compound & symmetry & functional & result \\
\hline
Ag1 Al5 Te8 & P-42m & r2SCAN+rVV10 & Vzz at the Ag nucleus -2.40 ×10²¹ V/m²; asymmetry parameter η of the Ag EFG tensor 0.00 \\
Np2 Pa1 Rb2 Se6 & C2/m & r2SCAN+rVV10 & magnetization 0.28 T \\